Calculated properties

Compound & Case & Functional & Remark & Shortest Rh–Sb bond length, q = 0 [Å] & off-centre displacement of the Rh atom at charge 0 [Å] & Shortest Rh–Sb bond length, q = -1 [Å] & off-centre displacement of the Rh atom at charge -1 [Å] & Shortest Rh–Sb bond length, q = -2 [Å] & off-centre displacement of the Rh atom at charge -2 [Å] \\
\hline
aluminum antimonide (AlSb) & rhodium-on-aluminum substitution (Rh_{Al}) & r2SCAN+rVV10 & this charge state isn't settled & 2.55 & 0.26 & 2.56 & 0.18 & 2.55 & 0.21 \\